Compound; Symmetry; Method; Mass per unit volume [g/cm^3]; ΔE vs. competing phases [meV atom⁻¹]
ilmenite-type CuVO3; R-3; r2SCAN+U+rVV10; 5.42; 4